We ran SCAN on NaCl-type YbS (remark: the same as its TO mode, since it is a metal in this method) and found that its LO phonon at Γ is 232 cm⁻¹. In experiments on YbS (Fm-3m), the zone-centre LO phonon is 272 cm⁻¹ (300 K). We ran rVV10 on rock-salt EuSe (remark: the same as its TO mode, since it is a metal in this method) and found that its LO phonon at Γ is 140 cm⁻¹. As measured, it has a zone-centre LO phonon of 182 cm⁻¹ (cubic, 300 K, IR measurement). When ilmenite NiTiO3 (space group No. 148) is calculated with DFT (r2SCAN) (remark: the highest of several in any direction; with HSE06's ε∞), the LO phonon at Γ is 799 cm⁻¹. We ran DFT (r2SCAN) on spinel ZnGa2O4 (space group Fd-3m) (remark: the highest of several) and found that its LO phonon at Γ is 670 cm⁻¹.